Calculations on Ca2Y2CAs2 in P-6m2, hexagonal (+1.5% shear deformation between [0001] and [1-100]) with DFT (PBEsol) (remark: doubtful) yield a near-Fermi-level density of states (DOS, window half-width ≈ 0.2 eV) of 0.109 states/eV per atom.
Calculations on epsilon-niobium nitride (relaxed from P63/mmc polymorph 1) with MS2 yield a near-Fermi-level density of states (DOS, window half-width ≈ 0.2 eV) of 0.542 states/eV per atom.
Calculations on intermetallic Cu3Sn in P6_3/mmc, hexagonal (+3% uniaxial deformation along [1-100]) with DFT (PBEsol) yield a near-Fermi-level density of states (DOS, window half-width ≈ 0.2 eV) of 0.275 states/eV per atom and a uniaxial stress (+ tensile, − compressive) of 2.372 GPa.
With DFT (PBE), we obtain for intermetallic NaGdGa6 in P4/mmm, tetragonal ((110)-plane biaxial strain: -4.5%, cell clamped out of plane) a near-Fermi-level density of states (DOS, window half-width ≈ 0.2 eV) of 0.440 states/eV per atom, a spin polarization near EF of -8.50 %, a maximum site-projected spin moment of 6.789 Bohr magnetons, an energy difference ΔE with respect to the unstrained lattice of 32.56 meV/atom and a mean in-plane stress (negative in compression) of -6.449 GPa.
Calculations on TaSiC2 in P3m1, trigonal ((0001) plane strained biaxially by +2.25%) with DFT (PBE) yield a near-Fermi-level density of states (DOS, window half-width ≈ 0.2 eV) of 0.191 states/eV per atom, an energy difference ΔE with respect to the unstrained lattice of 14.93 meV/atom and a mean in-plane stress (negative in compression) of 8.386 GPa.
Calculations on B2 AlRu in Pm-3m with AM05 yield a near-Fermi-level density of states (DOS, window half-width ≈ 0.2 eV) of 0.774 states/eV per atom and an avg. Fermi velocity vF of 5.696 10⁵ m/s.
Calculations on a 2D sheet of titanium diselenide (TiSe2) with rev-vdW-DF2 yield a near-Fermi-level density of states (DOS, window half-width ≈ 0.2 eV) of 0.307 states/eV per atom.
With PW91, we obtain for Fe2RhCo in P4/mmm (+3.38% shear strain between [100] and [001]) a near-Fermi-level density of states (DOS, window half-width ≈ 0.2 eV) of 0.894 states/eV per atom, an avg. Fermi velocity vF of 2.741 10⁵ m/s, a spin polarization near EF of -64.87 % and a maximum site-projected spin moment of 2.874 Bohr magnetons.
With DFT (PBEsol), we obtain for manganese gallium phosphide (Mn3GaP) in Pm-3m, cubic (remark: not the ground state) a near-Fermi-level density of states (DOS, window half-width ≈ 0.2 eV) of 0.971 states/eV per atom, a spin polarization near EF of -28.64 % and a maximum site-projected spin moment of 3.125 Bohr magnetons.
With DFT (PBEsol), we obtain for Fe3PdN in Pm-3m a near-Fermi-level density of states (DOS, window half-width ≈ 0.2 eV) of 0.895 states/eV per atom, a spin polarization near EF of -56.32 %, an isotropic shear modulus μ (Hill approximation) of 97.94 GPa, a VRH Young's modulus of 255.2 GPa, a second-order elastic constant C11 of 367.3 GPa and a second-order elastic constant C12 of 140.0 GPa.
With r2SCAN meta-GGA, we obtain for copper gold oxide (CuAuO2) in R-3m, rhombohedral (under 2 GPa pressure) a near-Fermi-level density of states (DOS, window half-width ≈ 0.2 eV) of 0.297 states/eV per atom, an avg. Fermi velocity vF of 3.845 10⁵ m/s, a spin polarization near EF of -3.45 % and a maximum site-projected spin moment of 0.840 Bohr magnetons.
Calculations on cesium silver gold chloride (Cs2AgAuCl6) in Fm-3m, cubic with LAK yield a near-Fermi-level density of states (DOS, window half-width ≈ 0.2 eV) of 0.233 states/eV per atom.